DFT results

[DFT-r2SCAN] C on O's site with added H near the interface of amorphous HfO2 on amorphous InGaZnO4, 3.1 Å into the amorphous InGaZnO4 from interface 1 (remark: one site in one model; one charge is only metastable; the glass itself may hold the carrier; the passivant doesn't stay bonded at the defect; includes a wider rearrangement of the stack; an unsure charge correction; its depth differs with its charge; the same calculation in HSE06 missed its lab check): trap energy ET − EV for the +7/+3 transition, with respect to the a-InGaZnO4 valence band = 2.24 eV, trap energy ET − EV for the +5/+4 transition, with respect to the a-InGaZnO4 valence band = 2.41 eV